First-principles data

compound & symmetry & method & RPA ferromagnetic stabilization energy [meV per magnetic atom] & exchange coupling J through a single anion (RPA) [meV] \\
\hline
SrV2O5 & No. 59 & the RPA on the spins' coupling (on r²SCAN+U's orbitals) & -16 & -15.8 \\